First-principles data

Calculations on a neutral Ge vacancy (site 1 of 3) in SnGe3Si10 (R3m) (42-atom cell) with r2SCAN yield a N(E) within ~0.4 eV of E_F of 0.101 states/eV per atom.

With optB88-vdW, we obtain for TaVMo6 (No. 123) a N(E) within ~0.4 eV of E_F of 0.556 states/eV per atom.

Calculations on Pt substituting for Ni (4-fold site) in Ni2VS4 (Imma) (1 in 8) with LDA yield a N(E) within ~0.4 eV of E_F of 0.610 states/eV per atom, a spin polarization P close to the Fermi level of 2.33 %, a total magnetization of the cell of 1.087 Bohr magnetons and a largest local spin magnetic moment μ_spin of 0.451 Bohr magnetons.

Calculations on MnIr2Co (P4/mmm) with r2SCAN (remark: doubtful) yield a N(E) within ~0.4 eV of E_F of 0.767 states/eV per atom, a spin polarization P close to the Fermi level of 40.91 % and a largest local spin magnetic moment μ_spin of 3.510 Bohr magnetons.

Calculations on Cl substituting for Te in Hf3S3Se2Te (No. 156) (substituted fraction x = 1/4) with r2SCAN yield a N(E) within ~0.4 eV of E_F of 0.231 states/eV per atom.

Calculations on S substituting for O in LaCuO3 (R-3c) (1 in 24) with r2SCAN yield a N(E) within ~0.4 eV of E_F of 0.249 states/eV per atom.

Calculations on Ni substituting for Ir in IrPtSn4 (P4/mmm) (1 in 4) with HISS yield a N(E) within ~0.4 eV of E_F of 0.225 states/eV per atom.

Calculations on a neutral O monovacancy (site 1 of 5) in Zr2O (No. 149) (36-site supercell) with HISS yield a N(E) within ~0.4 eV of E_F of 0.267 states/eV per atom.